Calculations on In$_{3}$Ta$_{3}$O$_{6}$(BO$_{3}$)$_{2}$ (P-62m) with HSE06 yield an electronic permittivity of 4.99, a refractive index of 2.23, a birefringence of 0.047, a reflectance below the gap of 0.146 and an electronic polarisability of 36.4 Å³ per formula unit. With HSE06, we obtain for Sr$_{4}$Al$_{6}$WO$_{16}$ (I-43m) an electronic permittivity of 2.53, a refractive index of 1.59, a birefringence of 0.000, a reflectance below the gap of 0.052 and an electronic polarisability of 34.9 Å³ per formula unit. With r2SCAN, we obtain for BaCaSi (Pnma) an electronic permittivity of 14.1, an ionic permittivity of 15.9, a refractive index of 3.75, a birefringence of 0.182, a reflectance below the gap of 0.335 and an electronic polarisability of 19.3 Å³ per formula unit. With r2SCAN, we obtain for BiSiF$_{7}$ (P2$_{1}$) an electronic permittivity of 2.42, an ionic permittivity of 8.59, a refractive index of 1.56, a birefringence of 0.016, a reflectance below the gap of 0.047 and an electronic polarisability of 9.09 Å³ per formula unit. Calculations on Ba$_{4}$Mn$_{3}$O$_{7}$(BO$_{3}$) (Amm2) with HSE06 yield an electronic permittivity of 4.40, a refractive index of 2.10, a birefringence of 0.068, a reflectance below the gap of 0.125 and an electronic polarisability of 32.0 Å³ per formula unit. With r2SCAN, we obtain for SrGeF$_{6}$ (R-3) an electronic permittivity of 1.99, an ionic permittivity of 3.31, a refractive index of 1.41, a birefringence of 0.008, a reflectance below the gap of 0.029 and an electronic polarisability of 7.10 Å³ per formula unit. Calculations on Sr(SCN)2 (C2/c) with HSE06 yield an electronic permittivity of 3.18, a refractive index of 1.78, a birefringence of 0.295, a reflectance below the gap of 0.079 and an electronic polarisability of 13.5 Å³ per formula unit. Calculations on W$_{2}$MoTe$_{2}$Se$_{4}$ (P3m1) with HSE06 yield an electronic permittivity of 12.2, a refractive index of 3.49, a birefringence of 1.528, a reflectance below the gap of 0.308 and an electronic polarisability of 38.8 Å³ per formula unit. With r2SCAN+U and HSE06, we obtain for CsFeP$_{2}$O$_{7}$ (P2$_{1}$/c) an electronic permittivity of 2.94, an ionic permittivity of 5.22, a refractive index of 1.71, a birefringence of 0.024, a reflectance below the gap of 0.069 and an electronic polarisability of 14.7 Å³ per formula unit. With r2SCAN+U and HSE06, we obtain for Co$_{2}$(OH)$_{3}$Br (C2/m) an electronic permittivity of 3.25, an ionic permittivity of 2.68, a refractive index of 1.80, a birefringence of 0.041, a reflectance below the gap of 0.082 and an electronic polarisability of 10.6 Å³ per formula unit. With HSE06, we obtain for Li$_{5}$Pt$_{2}$H$_{9}$ (I4/mcm) an electronic permittivity of 4.86, a refractive index of 2.20, a birefringence of 0.157, a reflectance below the gap of 0.141 and an electronic polarisability of 19.6 Å³ per formula unit. With HSE06, we obtain for BaAg$_{2}$HfSe$_{4}$ (I222) an electronic permittivity of 6.42, a refractive index of 2.53, a birefringence of 0.108, a reflectance below the gap of 0.188 and an electronic polarisability of 34.0 Å³ per formula unit. Calculations on YBi2MnO6 (P1) with r2SCAN+U and HSE06 yield an electronic permittivity of 5.04, an ionic permittivity of 24.6, a refractive index of 2.24, a birefringence of 0.209, a reflectance below the gap of 0.147 and an electronic polarisability of 19.9 Å³ per formula unit. With r2SCAN, we obtain for Hf$_{3}$O$_{3}$N$_{2}$ (Cm) an electronic permittivity of 5.04, an ionic permittivity of 11.9, a refractive index of 2.25, a birefringence of 0.220, a reflectance below the gap of 0.147 and an electronic polarisability of 15.3 Å³ per formula unit. Calculations on hemimorphite (Zn$_{4}$Si$_{2}$O$_{7}$(OH)$_{2}$·H$_{2}$O) with HSE06 yield an electronic permittivity of 2.56, a refractive index of 1.60, a birefringence of 0.027, a reflectance below the gap of 0.053 and an electronic polarisability of 18.7 Å³ per formula unit. When it is measured, the refractive index is 1.62 (hemimorphite, at 589 nm, single value) and the size of the birefringence is 0.022 (hemimorphite, at 589 nm). Calculations on benitoite-type TlGe$_{3}$TaO$_{9}$ with HSE06 yield an electronic permittivity of 3.21, a refractive index of 1.79, a birefringence of 0.015, a reflectance below the gap of 0.080 and an electronic polarisability of 22.2 Å³ per formula unit. With HSE06, we obtain for Sb2O5 (C2/c) an electronic permittivity of 4.25, a refractive index of 2.06, a birefringence of 0.045, a reflectance below the gap of 0.120 and an electronic polarisability of 10.0 Å³ per formula unit. Measurements on it find a refractive index of 2 (at 589 nm). Calculations on GeSbF5 (P1) with r2SCAN and r2SCAN+rVV10 yield an electronic permittivity of 2.81, an ionic permittivity of 9.58, a refractive index of 1.68, a birefringence of 0.094, a reflectance below the gap of 0.064 and an electronic polarisability of 9.97 Å³ per formula unit. Calculations on CuCdAlS$_{3}$ (Cm) with r2SCAN yield an electronic permittivity of 6.07, an ionic permittivity of 2.80, a refractive index of 2.46, a birefringence of 0.066, a reflectance below the gap of 0.178 and an electronic polarisability of 18.4 Å³ per formula unit. Calculations on antifluorite Li2S (Fm-3m) with r2SCAN yield an electronic permittivity of 3.63, an ionic permittivity of 3.58, a refractive index of 1.91, a birefringence of 0.000, a reflectance below the gap of 0.097 and an electronic polarisability of 5.14 Å³ per formula unit. With HSE06, we obtain for Sm$_{3}$Si$_{6}$N$_{11}$ (P4bm) an electronic permittivity of 4.77, a refractive index of 2.18, a birefringence of 0.056, a reflectance below the gap of 0.138 and an electronic polarisability of 32.3 Å³ per formula unit. Calculations on Ba$_{3}$Sc$_{2}$TeO$_{9}$ (P6$_{3}$mc) with r2SCAN yield an electronic permittivity of 3.97, an ionic permittivity of 19.5, a refractive index of 1.99, a birefringence of 0.012, a reflectance below the gap of 0.110 and an electronic polarisability of 26.0 Å³ per formula unit. With r2SCAN and r2SCAN+rVV10, we obtain for CHF$_{2}$KO$_{4}$S$_{2}$ (P2$_{1}$/c) an electronic permittivity of 2.35, an ionic permittivity of 2.18, a refractive index of 1.53, a birefringence of 0.134, a reflectance below the gap of 0.044 and an electronic polarisability of 11.0 Å³ per formula unit. With HSE06, we obtain for MnV(P$_{2}$O$_{7}$)$_{2}$ (P1) an electronic permittivity of 3.55, a refractive index of 1.88, a birefringence of 0.198, a reflectance below the gap of 0.094 and an electronic polarisability of 27.9 Å³ per formula unit. With HSE06, we obtain for RbSb$_{4}$F$_{13}$ (I4/m) an electronic permittivity of 2.57, a refractive index of 1.60, a birefringence of 0.033, a reflectance below the gap of 0.054 and an electronic polarisability of 23.3 Å³ per formula unit. With HSE06, we obtain for Tl2Pt2O7 (Fd-3m) an electronic permittivity of 7.27, a refractive index of 2.70, a birefringence of 0.000, a reflectance below the gap of 0.211 and an electronic polarisability of 21.3 Å³ per formula unit. Calculations on ScAuGe (F-43m) with HSE06 yield an electronic permittivity of 18.1, a refractive index of 4.25, a birefringence of 0.000, a reflectance below the gap of 0.383 and an electronic polarisability of 12.3 Å³ per formula unit. With r2SCAN, we obtain for CuAuGa$_{2}$S$_{4}$ (I-4) an electronic permittivity of 8.10, an ionic permittivity of 5.32, a refractive index of 2.85, a birefringence of 0.039, a reflectance below the gap of 0.230 and an electronic polarisability of 26.6 Å³ per formula unit. Calculations on KTi2F7 (P2/m) with HSE06 yield an electronic permittivity of 2.35, a refractive index of 1.53, a birefringence of 0.032, a reflectance below the gap of 0.044 and an electronic polarisability of 9.84 Å³ per formula unit. Calculations on BaLaF$_{5}$ (P4/mmm) with r2SCAN yield an electronic permittivity of 2.59, an ionic permittivity of 13.9, a refractive index of 1.61, a birefringence of 0.021, a reflectance below the gap of 0.055 and an electronic polarisability of 9.01 Å³ per formula unit. With HSE06, we obtain for LiV$_{2}$O$_{5}$ (Pmn2$_{1}$) an electronic permittivity of 4.11, a refractive index of 2.03, a birefringence of 0.356, a reflectance below the gap of 0.115 and an electronic polarisability of 11.5 Å³ per formula unit. Calculations on Ba$_{2}$WO$_{3}$F$_{4}$ (Cc) with r2SCAN yield an electronic permittivity of 2.99, an ionic permittivity of 11.3, a refractive index of 1.73, a birefringence of 0.135, a reflectance below the gap of 0.072 and an electronic polarisability of 15.0 Å³ per formula unit.